| Compound | Symmetry | Case | Theory | Remark | Result |
|---|---|---|---|---|---|
| beryllium copper bromide (BeCu2Br4) | I-42m, No. 121 | sulfur substituting for bromine (SBr), on 1 of 20 sublattice sites | r²SCAN | - | length of lattice vector a 5.666 angstrom; lattice parameter c 10.32 angstrom; average distance from the impurity site to the 3 nearest atoms 2.102 angstrom; volume change per atom -0.584 % |
| AlZnCuY3Mg3 | P-6, No. 174 | lanthanum substituting for yttrium (LaY), on 1 of 9 sublattice sites | HSE | - | density of states N(E) averaged over approximately E_F ± 0.4 eV 0.596 states/eV per atom |
| SiS2 | - | thin (010)-oriented layer, around 12 angstroms thick, outermost sulfur swapped out for tellurium | TASK | - | CBM depth below vacuum 3.57 eV |
| Hf4SSeTe6 | Pm, No. 6 | - | r2SCAN+D3(BJ) | - | length of lattice vector a 6.608 angstrom; b 3.819 angstrom; lattice parameter c 13.88 angstrom |
| titanium vanadium molybdenum carbide (Ti3VMoC5) | Cm, No. 8 | - | r²SCAN | - | average bond length from V to its 6 closest atoms 2.128 angstrom; average bond length from Mo to its 6 closest atoms 2.161 angstrom |
| L12 Ru3Nb | Pm-3m, No. 221 | - | DFT-LDA | - | density of states N(E) averaged over approximately E_F ± 0.4 eV 1.123 states/eV per atom |
| SnAu intermetallic | Pm-3m, No. 221 | (110) facet, film 7.4 angstroms in thickness | HSE | doubtful: it includes the strain energy of another functional's geometry | surface energy σ 0.36 J/m2 |
| SrHfIr2Al intermetallic | I-4m2, No. 119 | (100) facet, film 17.0 angstroms in thickness | GGA-PBEsol | - | surface energy σ 1.51 J/m2 |